{"compound": "Mn3NiP2", "space_group": "Pmc21", "method": "r²SCAN", "bulk modulus [GPa]": 98}